formula; system; method; result
first intermediate in the cleavage of the Ge–O bond of the GeO2 cluster model Ge(OH)3-OGe(OH)3 by HF in aqueous solution; "6 further explicit waters, etchant at 1 mol/L, associative path; at this point: adduct"; ωB97M-V/SMD//B3LYP-D4; "Ge-O Wiberg bond order (bond to the leaving group) 0.55; intrinsic atomic orbital charge on the central Ge 1.76 e; intrinsic atomic orbital charge on the leaving O -0.94 e; Ge-F Wiberg bond order (new bond) 0.48"
third saddle point along the neutral hydrolysis path of the Ge-O bond of Ge(OH)-OGeOH (cluster model for GeO) in water; "3 further explicit waters, in pure water, associative path; at this point: Ge-O forms and Ge-O breaks"; ωB97M-V/SMD//B3LYP-D4; "Ge-O Wiberg bond order (bond to the leaving group) 0.35; intrinsic atomic orbital charge on the central Ge 0.85 e; intrinsic atomic orbital charge on the leaving O -0.77 e; Ge-O Wiberg bond order (forming bond) 0.08"
second transition state in the aqueous cleavage of the Ge-O bond of Ge(OH)F2-OSiH3 (a cluster model of SiGe's oxide) by HF; "3 further explicit waters, etchant at 1 mol/L, associative path; at this point: Ge-O forms and H transfer"; ωB97M-V/SMD//B3LYP-D4; "Ge-O Wiberg bond order (bond to the leaving group) 0.70; intrinsic atomic orbital charge on the central Ge 1.85 e; intrinsic atomic orbital charge on the leaving O -0.99 e; Ge-O Wiberg bond order (forming bond) 0.06"
intermediate in the aqueous cleavage of the Ge-O bond of Ge(OH)3-OH by acid hydrolysis with H3O⁺; "3 further explicit waters, etchant at 1 mol/L, associative path; at this point: adduct"; ωB97M-V/SMD//B3LYP-D4; "Ge-O Wiberg bond order (bond to the leaving group) 0.40; intrinsic atomic orbital charge on the central Ge 1.76 e; intrinsic atomic orbital charge on the leaving O -0.69 e"